Computed values

Q: What does hybrid DFT (HSE06) give for CaZrN2 [P4/mmm] (P2/m order with 67% unlike pairs)?
A: The density of states within about 0.4 eV of the Fermi energy is 0.083 states/eV per atom.

Task: estimate the PBEsol+D3 result for AsO [Cmc2_1] (4.5 GPa).
Answer: density of states within about 0.4 eV of the Fermi energy 0.227 states/eV per atom

Q: What does BEEF-vdW give for the barium oxide BaO6 [C2/c]?
A: The density of states within about 0.4 eV of the Fermi energy is 0.708 states/eV per atom.

Task: estimate the r²SCAN-L result for the platinum cobalt nickel silicide PtCoNi2Si8 [R-3m] (6 GPa).
Answer: density of states within about 0.4 eV of the Fermi energy 0.203 states/eV per atom

Task: estimate the OFR2 result for Nb3TiSi2Sn2 [P-3m1] (ordered P-3m1 structure with 5% unlike-atom pairs).
Answer: density of states within about 0.4 eV of the Fermi energy 0.510 states/eV per atom

Task: estimate the hybrid DFT (HSE06) result for Ba3Nb2TiO9 [P-3m1] (at 5 GPa).
Answer: density of states within about 0.4 eV of the Fermi energy 0.199 states/eV per atom

Task: estimate the rev-vdW-DF2 result for Pt5SSe8Te [P3m1] (+1% equibiaxial strain in (0001)).
Answer: density of states within about 0.4 eV of the Fermi energy 0.326 states/eV per atom, elastic strain energy 2.243 meV atom⁻¹ and average in-plane normal stress (+ tensile, − compressive) 1.681 GPa

Q: What does r²SCAN-L give for the uranium platinum germanide UPt2Ge2 [I4/mmm]?
A: The density of states within about 0.4 eV of the Fermi energy is 0.957 states/eV per atom and the highest spin magnetic moment among all atomic sites is 2.510 μB.

Q: What does hybrid DFT (HSE06) give for the Ti-Mn-W-Co compound Ti8MnWCo2 [C2/m] ([100], [010] shear strain component = +3%)?
A: The density of states within about 0.4 eV of the Fermi energy is 0.812 states/eV per atom.

Q: What does DFT (PBEsol) give for NiPdIn2 [Pmmm] (Pmmm order)?
A: The density of states within about 0.4 eV of the Fermi energy is 0.424 states/eV per atom.

Q: What does DFT (r2SCAN) give for the Y-Ti-Hf-Ir compound Y2TiHf3Ir6 [Immm]?
A: The density of states within about 0.4 eV of the Fermi energy is 0.612 states/eV per atom.

Q: What does DFT (LDA) give for the molybdenum ruthenium iridium oxide MoRuIrO6 [P-3m1] (ordered P-3m1 structure with 0% unlike-atom pairs)?
A: The density of states within about 0.4 eV of the Fermi energy is 0.398 states/eV per atom, the spin polarization near the Fermi level is -19.04 % and the highest spin magnetic moment among all atomic sites is 1.505 μB.

Q: What does hybrid DFT (HSE06) give for ordered Si1.5Sn0.5C [P3m1]?
A: The density of states within about 0.4 eV of the Fermi energy is 0.074 states/eV per atom, the Hill-averaged shear modulus GH is 89.33 GPa, the Hill-averaged Young's modulus is 219.3 GPa, the single-crystal elastic constant C11 is 246.3 GPa, the single-crystal elastic constant C12 is 77.88 GPa and the single-crystal elastic constant C13 is 55.44 GPa.

Task: estimate the DFT (PBEsol) result for Cu6Ba3SiGe2 [C2/m] (+2.25% equibiaxial strain in (001)).
Answer: density of states within about 0.4 eV of the Fermi energy 0.419 states/eV per atom and average in-plane normal stress (+ tensile, − compressive) 3.902 GPa

Task: estimate the DFT (LDA) result for the Mn-Ir compound MnIr3 [I4/mmm] (up-up-down spin configuration).
Answer: density of states within about 0.4 eV of the Fermi energy 0.955 states/eV per atom, spin polarization near the Fermi level 2.26 % and highest spin magnetic moment among all atomic sites 2.010 μB

Task: estimate the DFT (PBEsol) result for the Li-Mg-Ru-Zn compound Li3MgRu4Zn4 [Cm].
Answer: density of states within about 0.4 eV of the Fermi energy 0.506 states/eV per atom

Q: What does DFT (LDA) give for Sb5GaP5As [Pmm2]?
A: The density of states within about 0.4 eV of the Fermi energy is 0.381 states/eV per atom.

Task: estimate the BLYP result for the Zr-Ti-V-Mn compound Zr2TiV6Mn3 [Immm] ([001] axis strained uniaxially by +0.5%).
Answer: density of states within about 0.4 eV of the Fermi energy 1.078 states/eV per atom

Q: What does DFT (LDA) give for the manganese gallium germanide MnGaGe [P4/nmm] (ferromagnetic configuration)?
A: The density of states within about 0.4 eV of the Fermi energy is 0.658 states/eV per atom and the spin polarization near the Fermi level is -13.93 %.

Task: estimate the DFT (PBEsol) result for the tantalum titanium oxide TaTi3O8 [R-3].
Answer: density of states within about 0.4 eV of the Fermi energy 0.625 states/eV per atom, spin polarization near the Fermi level 25.65 %, Hill-averaged shear modulus GH 86.58 GPa, Hill-averaged Young's modulus 233.4 GPa, single-crystal elastic constant C11 390.9 GPa and single-crystal elastic constant C12 198.1 GPa

Q: What does DFT (r2SCAN) give for In3CdZn2Sr3Ba3 [Imm2]?
A: The density of states within about 0.4 eV of the Fermi energy is 0.704 states/eV per atom.

Task: estimate the DFT (PBEsol) result for the tin antimonide SnSb [Pmna].
Answer: density of states within about 0.4 eV of the Fermi energy 0.483 states/eV per atom

Q: What does WC give for the Pd-In compound Pd3In7 [Im-3m] ([001] axis strained uniaxially by +2.4%) (remark: doubtful)?
A: The density of states within about 0.4 eV of the Fermi energy is 0.299 states/eV per atom.

Q: What does r²SCAN+SOC give for the Nb-Ga compound Nb10Ga7 [P-31m]?
A: The density of states within about 0.4 eV of the Fermi energy is 0.476 states/eV per atom.

Q: What does hybrid DFT (HSE06) give for the Ir-Mn compound IrMn [P4/mmm] ([110], [001] shear strain component = +1.2%)?
A: The density of states within about 0.4 eV of the Fermi energy is 0.676 states/eV per atom and the spin polarization near the Fermi level is -23.31 %.

Q: What does vdW-DF-cx give for CrAl4 [I4/m] (spins ferromagnetic)?
A: The density of states within about 0.4 eV of the Fermi energy is 0.513 states/eV per atom, the spin polarization near the Fermi level is -8.14 % and the highest spin magnetic moment among all atomic sites is 0.437 μB.

Q: What does LDA+SOC give for the tantalum molybdenum selenide TaMo3Se8 [P-6m2] (+1.6% equibiaxial strain in (0001))?
A: The density of states within about 0.4 eV of the Fermi energy is 0.202 states/eV per atom.

Task: estimate the optB86b-vdW result for the tantalum vanadium platinum selenide TaVPt2Se8 [P-1].
Answer: density of states within about 0.4 eV of the Fermi energy 0.480 states/eV per atom, spin polarization near the Fermi level 39.74 % and highest spin magnetic moment among all atomic sites 1.523 μB

Q: What does DFT (r2SCAN) give for RhCo3Ni [Imm2]?
A: The density of states within about 0.4 eV of the Fermi energy is 1.052 states/eV per atom and the highest spin magnetic moment among all atomic sites is 1.946 μB.

Q: What does DFT (r2SCAN) give for VPd3 [Pm-3m] (spins up-up-down-down)?
A: The density of states within about 0.4 eV of the Fermi energy is 0.907 states/eV per atom, the highest spin magnetic moment among all atomic sites is 1.693 μB and the energy with respect to the calculation started from parallel spins is 19.97 meV per V atom.

Task: estimate the DFT (r2SCAN) result for AuAgRh2Ba4N2 [I4/mmm].
Answer: density of states within about 0.4 eV of the Fermi energy 0.398 states/eV per atom

Task: estimate the MS-B86bl result for HfCuSi [Pnma].
Answer: density of states within about 0.4 eV of the Fermi energy 0.406 states/eV per atom